compound  system  method  remark  result
Pca2_1 ZrO₂ (001) slab in vacuum (6 cation layers)  c-axis polarization, 1×2 cell (53 Å²) containing 1 O vacancy and 2 Nd in place of Zr, the dopants in the outermost cation plane on the P− side, with 2 OH⁻ adsorbed on P+ and 2 H⁺ on P−  PBEsol on r2SCAN+rVV10 geometries  not checked against measurements  solution energy (taking up hexagonal Nd2O3 and giving off monoclinic ZrO2) -0.540 eV per Nd
freestanding Hf₀.₅Zr₀.₅O₂ membrane with (001) faces and 6 cation layers, derived from the monoclinic P21/c polymorph  2×1 cell with Hf and Zr in alternating planes, unpassivated surfaces, 2 Nd replacing Hf and 1 O vacancy per 53-Å² cell, dopants in the outer cation layer at the side with the lower vacuum level before doping  r2SCAN+rVV10  not checked against measurements; includes a lasting rearrangement of the host  solution energy (taking up hexagonal Nd2O3 and giving off monoclinic HfO2) -0.547 eV per Nd; change on doping in the vacuum-level step (face with the higher vacuum level before doping minus face with the lower vacuum level before doping) 1.43 eV